DFT results

When S_{N} in 3C-AlN (at the defect's most favorable μ limit) is calculated with r²SCAN with HSE06 band edges, the defect formation energy at the valence band maximum (q = +1) is -1.78 eV and the defect formation energy at the valence band maximum (q = 0) is 2.69 eV.